Simulation summary

## KFeMo2O8 in P-3m1
r2SCAN+U results
remark: the magnetic order is undecided
net spin moment: 0.42 μB/atom

## CsGa3As2Se2 in I-4m2
r2SCAN+rVV10 results
net spin moment: 0.00 μB/atom

## thallous chloride in Fm-3m
DFT (r2SCAN) results
net spin moment: 0.00 μB/atom

## PbBeO2 (lead beryllium oxide) in P3_121
r2SCANh results
net spin moment: 0.00 μB/atom